Calculated properties

Compound & Symmetry & Functional & Result \\
\hline
KGdBeSe3 & Cmcm & r2SCAN+rVV10 & theoretical minimum vertical gap between the valence and conduction bands 2.59 eV \\
Ca3NpO6 & R-3 & DFT-r2SCAN & electron density-of-states effective mass 24 m₀; conduction-band effective DOS at room temperature 3e+21 cm^-3; energy of the next same-spin conduction band above the lowest conduction band 0.00 eV; energy separation to the opposite-spin conduction band minimum 0.01 eV; m$_{dh}$* 35 m₀; effective density of states at the valence band edge at room temperature 5.2e+21 cm^-3 \\
BaAu4Sn & C2/m & DFT-HSE06 & theoretical bandgap energy 0.00 eV \\
monoclinic Cr1 Mn1 O5 Y1 & P2$_1$/c & r2SCAN+U & avg. Bader charge (Y) 2.28 e; avg. Bader charge (Mn) 1.84 e; avg. Bader charge (Cr) 2.03 e; avg. Bader charge (O) -1.23 e \\
La3Ru2Ge4 & C2/m & DFT-r2SCAN & spectral reflectance R(λ) at 450 nm 45 %; spectral reflectance R(λ) at 550 nm 45 %; spectral reflectance R(λ) at 633 nm 46 %; spectral reflectance R(λ) at 650 nm 46 % \\
tetragonal La$_2$CuIn$_8$ & P4/mmm & DFT-r2SCAN & ρλ along the worst axis 24.5 ×10⁻¹⁶ Ω m² \\
CrTi2O5 & P-1 & r2SCAN+U & avg. Bader charge (Cr) 1.89 e; avg. Bader charge (Ti) 2.21 e; avg. Bader charge (O) -1.26 e \\
tetragonal Ba$_2$Mg$_3$In$_5$ & P$\bar{4}$m2 & DFT-r2SCAN & ε″ (interband, 3 eV) 13; ε″ (interband, 5 eV) 3.1 \\
orthorhombic Mg$_3$Ga$_4$Al & Pmma & DFT-r2SCAN & ε″ (interband, 3 eV) 9.7; ε″ (interband, 5 eV) 1.7 \\
orthorhombic Rb$_3$OCl & Pnma & r2SCAN+rVV10 shifted to the HSE06 gap & n (E ∥ a, λ = 589 nm) 1.75; real part of the refractive index for E ∥ b at 589 nm 1.73; refractive index n$_c$ at 589 nm 1.77 \\
TlSe-type indium monotelluride & - & r2SCAN+rVV10 & small-sphere absorption in water over the 400–700 nm range 5.7 μm²/μm³; small-sphere absorption in water over the 700–1350 nm range 0.92 μm²/μm³ \\
orthorhombic Sc$_6$Fe$_2$Zn & Immm & DFT-r2SCAN & density of states at the Fermi level 0.89 per eV per atom \\
monoclinic AgTaS$_3$ & P2$_1$/m & r2SCAN+SOC & SOC-corrected r2SCAN band gap 0.36 eV \\
ZnBeSe2 & I-42d & DFT-r2SCAN & m$_n$* parallel to the (001) plane 0.26 m₀; electron effective mass along the c axis 0.48 m₀ \\
monoclinic LiSr$_3$MoO$_6$ & C2/c & r2SCAN+U & hole eff. mass (4° from a) 5.7 m₀; hole mass along the b-axis 8.7 m₀; hole effective mass m$_h$* at 4° from the (001) normal 22 m₀ \\
monoclinic Ba$_2$CaFeV$_2$F$_{14}$ & C2/c & DFT-HSE06 & theoretical bandgap energy 2.47 eV \\